compound  symmetry  functional  mass density [g cm⁻³]  decomposition energy (negative if stable) [meV per atom]  cohesion energy [eV/atom]  density of states at the Fermi energy [per eV per atom]
Pd3PtIn4  Im-3m  r²SCAN  11.55  48  3.99  0.31